crystal & system & functional & remark & quadrupole coupling C_Q of ¹⁷O [MHz] \\
\hline
a-InGaZnO4 model prepared by cooling at 270 K/ps & O atom (bonded to 1 In and 3 Zn; 2.89 Å from the defect) at an O vacancy (charge 0; the missing O was bonded to 1 In and 2 Zn; nearest metals Zn at 1.4 Å, In at 1.7 Å, Zn at 1.8 Å, In at 3.2 Å and Zn at 3.5 Å) & HSE06 on r²SCAN geometries & such values missed their lab check; a learned potential made the glass; the structure isn't a minimum in HSE06 & 2.33 \\